Calculated properties

Task: estimate the r2SCAN result for monoclinic Ti3CSe3 (P2_1/m).
Answer: mean Bader basin volume (Ti) 9.4 Å³, mean Bader basin volume (C) 14.7 Å³ and mean Bader basin volume (Se) 25.7 Å³

Task: estimate the r2SCAN result for tetragonal VW2B2 (P4/mbm).
Answer: absorption of a small sphere in water (400 to 700 nm) 13 μm²/μm³ and absorption of a small sphere in water (700 to 1350 nm) 4.3 μm²/μm³

Task: estimate the r2SCAN result for orthorhombic VCo6Zn5 (Cmmm).
Answer: nearest neighbours (V–Co) 2.45 Å and nearest neighbours (Co–Zn) 2.46 Å

Q: What does r2SCAN give for trigonal Rb2InRhO4 (P-3m1)?
A: The electrons per atom (filled shells, Rb 4p) is 5.9, the band centre from the valence band top (filled shells, Rb 4p) is -11.49 eV, the electrons per atom (filled shells, In 5s) is 0.6, the band centre from the valence band top (filled shells, In 5s) is -5.50 eV, the electrons per atom (filled shells, In 5p) is 0.7 and the band centre from the valence band top (filled shells, In 5p) is -3.73 eV.

Task: estimate the r2SCAN+rVV10 result for monoclinic Y4Sb2PSe (P2/m).
Answer: unscreened plasma energy of free electrons 3.64 eV, least unscreened plasma energy over polarisations 3.59 eV, lowest plasmon 0.95 eV, width of clear window above plasmon 0.00 eV, sunlight absorbed by an opaque piece 63 % and daylight through a 10 nm film 44 %

Task: estimate the r2SCAN shifted to the HSE06 gap result for monoclinic SrPdP6 (C2/m).
Answer: theoretical onset above band gap 0.26 eV, onset of direct absorption at 10 per μm 1.12 eV, direct absorption at 589 nm 17 per μm and efficiency of an ideal solar cell 0.5 μm thick by direct absorption 13.2 %

Task: estimate the r2SCAN result for cubic YAgZn2 (Fm-3m).
Answer: mean Bader basin volume (Y) 15.4 Å³, mean Bader basin volume (Ag) 21.6 Å³ and mean Bader basin volume (Zn) 18.1 Å³

Task: estimate the r2SCAN result for hexagonal Sc3NiRu2In3 (P-62m).
Answer: states at the Fermi level 0.83 per eV per atom

Q: What does r2SCAN give for monoclinic Zr2Co (C2/m)?
A: The colour CIELAB (L*) is 80, the colour CIELAB (a*) is 1, the colour CIELAB (b*) is 2 and the colour CIELAB (C*) is 2.

Task: estimate the r2SCAN result for orthorhombic Ca2ZnIn2 (Amm2).
Answer: nearest neighbours (Zn–In) 2.72 Å, nearest neighbours (Ca–In) 3.23 Å and nearest neighbours (Ca–Zn) 3.23 Å

Task: estimate the r2SCAN result for hexagonal NiPtGa (P6_3/mmc).
Answer: formation energy -0.47 eV per atom

Task: estimate the HSE06 result for cubic Rb2CuSbCl6 (Fm-3m).
Answer: theoretical band gap 1.63 eV

Task: estimate the r2SCAN result for Ca2Ag5Zn4 (Immm).
Answer: mean Bader charge (Ca) 1.40 e, mean Bader charge (Ag) -0.49 e and mean Bader charge (Zn) -0.09 e

Q: What does r2SCAN+U give for triclinic Mg2FeWO6 (P1)?
A: The sizes of spin moments (with spin-orbit coupling, Fe) is 3.36 μB.

Task: estimate the r2SCAN result for tetragonal ScZrPdZn (P4mm).
Answer: electrons per atom (filled shells, Sc 3d) 1.9, band centre from the Fermi level (filled shells, Sc 3d) -2.02 eV, electrons per atom (filled shells, Zr 4d) 3.3, band centre from the Fermi level (filled shells, Zr 4d) -2.01 eV, electrons per atom (filled shells, Pd 4d) 9.2 and band centre from the Fermi level (filled shells, Pd 4d) -3.80 eV

Task: estimate the r2SCAN+U result for Mg14TiVO16 (Pmmm).
Answer: net magnetic moment 0.00 μB per atom

Task: estimate the r2SCAN+rVV10 result for orthorhombic WMoTe4 (Cmm2).
Answer: volume 26.3 Å³ per atom

Q: What does r2SCAN+U give for trigonal NaZnCrCl6 (P-31c)?
A: The mean Bader charge (Na) is 0.90 e, the mean Bader charge (Zn) is 1.24 e, the mean Bader charge (Cr) is 1.68 e and the mean Bader charge (Cl) is -0.64 e.

Task: estimate the r2SCAN+U result for orthorhombic Ba2CrO4 (Pnma).
Answer: Curie Weiss temperature -1.4 K

Q: What does r2SCAN give for hexagonal ZrNbB4 (P6/mmm)?
A: The width of hyperbolic range is 0.00 eV and the mean interband ε2 from 800 to 2500 nm is 27.

Task: estimate the r2SCAN result for BaLaZn2 (P4/mmm).
Answer: mean Bader basin volume (Ba) 30.8 Å³, mean Bader basin volume (La) 26.2 Å³ and mean Bader basin volume (Zn) 31.3 Å³

Task: estimate the r2SCAN result for hexagonal YRhZn (P-62m).
Answer: interband ε2 (3 eV) 13 and interband ε2 (5 eV) 7.2

Q: What does r2SCAN+rVV10 give for monoclinic Tl3GdS3 (P2_1/m)?
A: The formation energy is -1.15 eV per atom.

Task: estimate the r2SCAN shifted to the HSE06 gap result for CoGeS (P21/c).
Answer: refractive index at 589 nm (at 51° from a) 4.50, refractive index at 589 nm (along b) 5.16 and refractive index at 589 nm (at 28° from c) 5.07